First-principles data

AlCo5Ga2Ti3 in P3m1 by PBE → crystallographic density D_x 6.98 g/cc, cohesive energy (E_coh) 5.05 eV/atom, density of states at the Fermi level 0.07 per eV per atom
Gd2Pd2Cd in P4/mbm by r2SCAN → crystallographic density D_x 9.49 g/cc, cohesive energy (E_coh) 4.23 eV/atom, density of states at the Fermi level 0.62 per eV per atom
Ce2O6U in P-3m1 by r2SCAN → crystallographic density D_x 8.35 g/cc, signed distance to the hull of all other phases (positive above) -9 meV/atom, cohesive energy (E_coh) 7.14 eV/atom, density of states at the Fermi level 0.66 per eV per atom
Cd2In2Mg in I4/mmm by r2SCAN → crystallographic density D_x 6.95 g/cc, signed distance to the hull of all other phases (positive above) 27 meV/atom, cohesive energy (E_coh) 1.76 eV/atom, density of states at the Fermi level 0.34 per eV per atom
CoHO2 in Pmn2_1 by r2SCAN → crystallographic density D_x 5.60 g/cc, signed distance to the hull of all other phases (positive above) 10 meV/atom, cohesive energy (E_coh) 4.42 eV/atom; vs observed: CoHO2 (R-3m): density 4.6 g/cm³
ClFe3O6Sr2 in Fmm2 by r2SCAN → crystallographic density D_x 3.57 g/cc, signed distance to the hull of all other phases (positive above) 26 meV/atom, cohesive energy (E_coh) 5.22 eV/atom
Br4Cs2LiNa in P4/mmm by r²SCAN+rVV10 → crystallographic density D_x 3.51 g/cc, signed distance to the hull of all other phases (positive above) 101 meV/atom, cohesive energy (E_coh) 3.09 eV/atom
FeLi2O4 in I-42d by PBE → crystallographic density D_x 2.67 g/cc, signed distance to the hull of all other phases (positive above) 9 meV/atom, cohesive energy (E_coh) 4.42 eV/atom
PdRb2Sb2 in Cmcm by r²SCAN+rVV10 → crystallographic density D_x 4.99 g/cc, signed distance to the hull of all other phases (positive above) -36 meV/atom, cohesive energy (E_coh) 2.91 eV/atom
S3Sb2Ti5 in R-3m by PBE → crystallographic density D_x 5.54 g/cc, signed distance to the hull of all other phases (positive above) 101 meV/atom, cohesive energy (E_coh) 5.09 eV/atom, density of states at the Fermi level 0.74 per eV per atom
La4Mg2PdAl3 in Immm by r2SCAN → crystallographic density D_x 4.75 g/cc, signed distance to the hull of all other phases (positive above) 91 meV/atom, cohesive energy (E_coh) 3.81 eV/atom, density of states at the Fermi level 0.81 per eV per atom
O4Pb3 in P4_2/mbc by r2SCAN → crystallographic density D_x 8.67 g/cc, signed distance to the hull of all other phases (positive above) -26 meV/atom, cohesive energy (E_coh) 4.00 eV/atom; vs observed: density 9100 kg/m³ (minium), cohesive energy 3.3927 eV per atom (tetragonal, 0 K)